Computed values

When Rh2CuNiAl2 (Cmcm) is calculated with GGA-PBEsol, the E_f is -0.24 eV atom⁻¹.
We ran rev-vdW-DF2 on Te3Se4 (C2/m) (at 3 GPa) and found that its volume per atom is 27.0 Å³/atom.
When UV₂ (Fd3̄m, #227) (uniaxial strain ε = +4.5% along [001]) is calculated with MACE-MPA-0 (machine-learned potential), the frequency of the lowest Γ-point optical mode (negative values denote imaginary frequencies) is 12.70 cm^-1.
We ran GGA-PBEsol on InRh₂Ti₂ (P4/mbm, #127) and found that its volume per atom is 15.9 Å³/atom.
When Cr₄Mo₂Nb (R3̄m, #166) is calculated with SG4, the N(E) within ~0.2 eV of EF is 0.635 states/eV per atom.
When CuSe₂Sr (P4/mmm, #123) is calculated with HSE (remark: doubtful: it includes the strain energy of another functional's geometry), the E_f is -1.09 eV atom⁻¹.
When Ga4Al4Se7S (P3m1) (+4.5% biaxial strain in the (0001) plane, other dimensions held) is calculated with r²SCAN+D3(BJ), the energy difference ΔE with respect to the unstrained lattice is 36.62 meV per atom and the mean in-plane stress σ∥ (positive = tensile) is 4.877 GPa.
When C10H4Cl5NO2S (P-1) (-2% uniaxial strain along [001]) is calculated with HSE06+D3(BJ) (remark: without LO-TO splitting), the highest Γ-point phonon frequency is 3234 cm^-1.